Computed values

Sc substituting for one Ni atom at a depth of 4.3 Å in Al-terminated NiAl(100) by rev-vdW-DF2 => Δz of Sc from the topmost clean-surface atoms (positive outward) -4.11 angstrom, Δr(Sc) relative to the lattice site 0.19 angstrom, distance between Sc and the closest Ni atom 2.59 angstrom, distance between Sc and the closest Al atom 2.71 angstrom, net Bader charge of Sc 1.15 e, maximum host-atom displacement Δr_max 0.40 angstrom
substitutional Sc at the Rh site 0.2 Å below the Al/Rh-terminated RhAl(110) surface by rev-vdW-DF2 => Δz of Sc from the topmost clean-surface atoms (positive outward) 0.50 angstrom, Δr(Sc) relative to the lattice site 0.69 angstrom, distance between Sc and the closest Al atom 2.80 angstrom, distance between Sc and the closest Rh atom 2.95 angstrom, net Bader charge of Sc 1.26 e, maximum host-atom displacement Δr_max 0.21 angstrom